Computed values

crystal & space group & theory & volume [Å³/atom] \\
\hline
tetragonal Ag4 Hf1 Sc3 & #123 & HSE03+SOC & 20.1 \\
orthorhombic Hg6 S1 Se6 Sn2 Te1 & #44 & PET-OMat-S (machine-learned potential) & 25.6 \\